Simulation summary

When benzotriazole adsorbed on bare TiN(100) (1.16 nm² cell) is calculated with transition-state theory on rev-vdW-DF2//r2SCAN+rVV10 (remark: not checked against measurements), the Ea(molecular desorption, 250 °C) in the Arrhenius rate law is 1.25 eV, the log10(k_des/s⁻¹) for molecular desorption at 150 °C is 3.3, the log10(k_des/s⁻¹) for molecular desorption at 250 °C is 6.2, the log10(k_des/s⁻¹) for molecular desorption at 350 °C is 8.1 and the log10(k_des/s⁻¹) for molecular desorption at 450 °C is 9.4.
When trimethylindium adsorbed on a full inhibitor layer of (dimethylamino)trimethylsilane (bound by SiMe3(NMe2) → SiC5H14N* + ½ H2; 2.0 per nm²) on clean Mo(110) (slab cell with a surface area of 1.54 nm²) is calculated with transition-state theory on optB88-vdW//r2SCAN+rVV10 (remark: not checked against measurements; with estimated vibrations), the Ea(molecular desorption, 250 °C) in the Arrhenius rate law is 0.42 eV, the log10(k_des/s⁻¹) for molecular desorption at 150 °C is 11.3, the log10(k_des/s⁻¹) for molecular desorption at 250 °C is 12.2 and the log10(k_des/s⁻¹) for molecular desorption at 350 °C is 12.9.
We ran transition-state theory on rev-vdW-DF2//r2SCAN+rVV10 on RuO4 adsorbed on a full inhibitor layer of pyrrole (bound by pyrrole → C4H4N* + ½ H2; 4.0 per nm²), less one molecule per cell, on bare Cu(111) (1.48 nm² cell) (remark: not checked against measurements; with estimated vibrations) and found that its Ea(molecular desorption, 250 °C) in the Arrhenius rate law is 2.55 eV, its log10(k_des/s⁻¹) for molecular desorption at 150 °C is -13.4, its log10(k_des/s⁻¹) for molecular desorption at 250 °C is -7.6 and its log10(k_des/s⁻¹) for molecular desorption at 350 °C is -3.6.
We ran transition-state theory on optB88-vdW//r2SCAN+rVV10 on TiI4 adsorbed on amorphous Si3N4 with surface densities of 4.3 NH2 and 4.3 NH per nm² (slab cell with a surface area of 1.16 nm²) (remark: not checked against measurements; one patch of a glass that a learned potential made; the slab has a lower form) and found that its Ea(molecular desorption, 250 °C) in the Arrhenius rate law is 1.22 eV, its log10(k_des/s⁻¹) for molecular desorption at 150 °C is 3.4, its log10(k_des/s⁻¹) for molecular desorption at 250 °C is 6.2, its log10(k_des/s⁻¹) for molecular desorption at 350 °C is 8.0 and its log10(k_des/s⁻¹) for molecular desorption at 450 °C is 9.3.
When tricarbonyl(trimethylenemethane)ruthenium adsorbed on a full inhibitor layer of (3-aminopropyl)triethoxysilane (bound by APTES + H* → SiC7H18NO2* + C2H6O; 1.4 per nm²) on a-SiO2 (4.1 OH/nm²) (slab cell with a surface area of 1.45 nm²) is calculated with transition-state theory on ωB97M-V//r2SCAN+rVV10 (remark: not checked against measurements; one patch of a glass that a learned potential made; the slab has a lower form; with estimated vibrations), the Ea(molecular desorption, 250 °C) in the Arrhenius rate law is 0.55 eV, the log10(k_des/s⁻¹) for molecular desorption at 150 °C is 10.9, the log10(k_des/s⁻¹) for molecular desorption at 250 °C is 12.2 and the log10(k_des/s⁻¹) for molecular desorption at 350 °C is 13.1.
We ran transition-state theory on optB88-vdW//r2SCAN+rVV10 on (1,3-cyclohexadiene)(p-cymene)ruthenium adsorbed on a-TiO2 (4.1 OH/nm²) (slab cell with a surface area of 1.46 nm²) (remark: not checked against measurements; one patch of a glass that a learned potential made) and found that its Ea(molecular desorption, 250 °C) in the Arrhenius rate law is 1.43 eV, its log10(k_des/s⁻¹) for molecular desorption at 150 °C is 1.6, its log10(k_des/s⁻¹) for molecular desorption at 250 °C is 4.8, its log10(k_des/s⁻¹) for molecular desorption at 350 °C is 7.0 and its log10(k_des/s⁻¹) for molecular desorption at 450 °C is 8.6.
We ran transition-state theory on rev-vdW-DF2//r2SCAN+rVV10 on bis(tert-butylimido)bis(dimethylamido)molybdenum adsorbed on a full inhibitor layer of bis(dimethylamino)dimethylsilane (bound by SiMe2(NMe2)2 → SiC4H12N* + C2H6N*; 1.3 per nm²), less one molecule per cell, on clean W(110) (slab cell with a surface area of 1.48 nm²) (remark: not checked against measurements; with estimated vibrations) and found that its Ea(molecular desorption, 250 °C) in the Arrhenius rate law is 0.81 eV, its log10(k_des/s⁻¹) for molecular desorption at 150 °C is 10.0 and its log10(k_des/s⁻¹) for molecular desorption at 250 °C is 11.9.
When H2 adsorbed on amorphous HfO2 with 6.7 OH per nm² plus the O-MoO2Cl* groups left by O-H* + MoO2Cl2 → O-MoO2Cl* + HCl (slab cell with a surface area of 1.19 nm²) is calculated with transition-state theory on ωB97M-V//r2SCAN+rVV10 (remark: not checked against measurements; one patch of a glass that a learned potential made), the Ea(molecular desorption, 250 °C) in the Arrhenius rate law is 0.03 eV, the log10(k_des/s⁻¹) for molecular desorption at 150 °C is 12.4, the log10(k_des/s⁻¹) for molecular desorption at 250 °C is 12.5, the log10(k_des/s⁻¹) for molecular desorption at 350 °C is 12.5 and the log10(k_des/s⁻¹) for molecular desorption at 450 °C is 12.5.
When bis(ethylcyclopentadienyl)ruthenium adsorbed on a full inhibitor layer of acetic acid (bound by AcOH + OH* → C2H3O2* + H2O; 3.9 per nm²) on a-Ta2O5 (4.7 OH/nm²) (slab cell with a surface area of 1.27 nm²) is calculated with transition-state theory on ωB97M-V//r2SCAN+rVV10 (remark: not checked against measurements; one patch of a glass that a learned potential made; the slab has a lower form; with estimated vibrations), the Ea(molecular desorption, 250 °C) in the Arrhenius rate law is 0.83 eV, the log10(k_des/s⁻¹) for molecular desorption at 150 °C is 8.4, the log10(k_des/s⁻¹) for molecular desorption at 250 °C is 10.3 and the log10(k_des/s⁻¹) for molecular desorption at 350 °C is 11.5.
When bis(acetylacetonato)dicarbonylruthenium adsorbed on a-MoO3 surface (4.1 OH nm⁻²) representing the native oxide of molybdenum (slab cell with a surface area of 1.46 nm²) is calculated with transition-state theory on optB88-vdW//r2SCAN+rVV10 (remark: not checked against measurements; one patch of a glass that a learned potential made), the Ea(molecular desorption, 250 °C) in the Arrhenius rate law is 1.27 eV, the log10(k_des/s⁻¹) for molecular desorption at 150 °C is 4.6, the log10(k_des/s⁻¹) for molecular desorption at 250 °C is 7.5, the log10(k_des/s⁻¹) for molecular desorption at 350 °C is 9.5 and the log10(k_des/s⁻¹) for molecular desorption at 450 °C is 10.9.
We ran transition-state theory on rev-vdW-DF2//r2SCAN+rVV10 on tetrakis(tert-butoxo)hafnium adsorbed on a full inhibitor layer of butanal (bound by butanal → C4H7O* + ½ H2; 3.8 per nm²), less one molecule per cell, on clean Ru(0001) (slab cell with a surface area of 1.57 nm²) (remark: not checked against measurements; the inhibitors move aside, over an unknown barrier; with estimated vibrations) and found that its Ea(molecular desorption, 250 °C) in the Arrhenius rate law is 0.89 eV, its log10(k_des/s⁻¹) for molecular desorption at 150 °C is 10.3 and its log10(k_des/s⁻¹) for molecular desorption at 250 °C is 12.3.
When bis(tert-butylimido)bis(dimethylamido)molybdenum adsorbed on a full inhibitor layer of (dimethylamino)trimethylsilane (bound by SiMe3(NMe2) + H* → SiC3H9* + C2H7N; 2.7 per nm²), less one molecule per cell, on a-Al2O3 (7.2 OH/nm²) (slab cell with a surface area of 1.11 nm²) is calculated with transition-state theory on ωB97M-V//r2SCAN+rVV10 (remark: not checked against measurements; crowded by its periodic images; one patch of a glass that a learned potential made; the slab has a lower form; with estimated vibrations), the Ea(molecular desorption, 250 °C) in the Arrhenius rate law is 1.15 eV, the log10(k_des/s⁻¹) for molecular desorption at 150 °C is 5.9, the log10(k_des/s⁻¹) for molecular desorption at 250 °C is 8.6 and the log10(k_des/s⁻¹) for molecular desorption at 350 °C is 10.4.
We ran transition-state theory on r2SCAN+rVV10 on bis(ethylcyclopentadienyl)ruthenium adsorbed on a full inhibitor layer of acetylacetone (enol) (bound by Hacac + OH* → C5H7O2* + H2O; 2.8 per nm²) on w-CoO(0001) with a bridging OH density of 5.7 × 10¹⁴ cm⁻² (Co native oxide model) (slab cell with a surface area of 1.40 nm²) (remark: not checked against measurements; with estimated vibrations) and found that its Ea(molecular desorption, 250 °C) in the Arrhenius rate law is 0.69 eV, its log10 of the prefactor of molecular desorption in s⁻¹ at 250 °C is 18.2, its log10(k_des/s⁻¹) for molecular desorption at 150 °C is 10.0, its log10(k_des/s⁻¹) for molecular desorption at 250 °C is 11.6 and its log10(k_des/s⁻¹) for molecular desorption at 350 °C is 12.6.
When aniline adsorbed on bare WC(0001), ending in W (slab cell with a surface area of 0.88 nm²) is calculated with transition-state theory on r2SCAN+rVV10 (remark: not checked against measurements), the Ea(molecular desorption, 250 °C) in the Arrhenius rate law is 3.31 eV, the log10 of the prefactor of molecular desorption in s⁻¹ at 250 °C is 19.4, the log10(k_des/s⁻¹) for molecular desorption at 150 °C is -20.0, the log10(k_des/s⁻¹) for molecular desorption at 250 °C is -12.4, the log10(k_des/s⁻¹) for molecular desorption at 350 °C is -7.3 and the log10(k_des/s⁻¹) for molecular desorption at 450 °C is -3.7.
When tricarbonyl(cycloheptatriene)molybdenum adsorbed on clean C54-TiSi2(001) (slab cell with a surface area of 1.57 nm²) is calculated with transition-state theory on optB88-vdW//r2SCAN+rVV10 (remark: not checked against measurements; a lower, reacted state exists; includes a rearrangement of the surface; the adsorbed molecule has a nearly broken bond; the slab has a lower form), the Ea(molecular desorption, 250 °C) in the Arrhenius rate law is 2.98 eV, the log10(k_des/s⁻¹) for molecular desorption at 150 °C is -15.4, the log10(k_des/s⁻¹) for molecular desorption at 250 °C is -8.6, the log10(k_des/s⁻¹) for molecular desorption at 350 °C is -4.0 and the log10(k_des/s⁻¹) for molecular desorption at 450 °C is -0.7.
We ran transition-state theory on optB88-vdW//r2SCAN+rVV10 on MoCl5 adsorbed on a full inhibitor layer of acetylacetone (enol) (bound by Hacac + OH* → C5H7O2* + H2O; 3.0 per nm²), less one molecule per cell, on monoclinic ZrO2(-111), hydroxylated (4.5 bridging OH per nm²) (slab cell with a surface area of 1.33 nm²) (remark: not checked against measurements; the reference layer relaxed to a lower form; with estimated vibrations) and found that its Ea(molecular desorption, 400 °C) in the Arrhenius rate law is 0.78 eV, its log10(k_des/s⁻¹) for molecular desorption at 250 °C is 9.0, its log10(k_des/s⁻¹) for molecular desorption at 400 °C is 10.7 and its log10(k_des/s⁻¹) for molecular desorption at 550 °C is 11.8.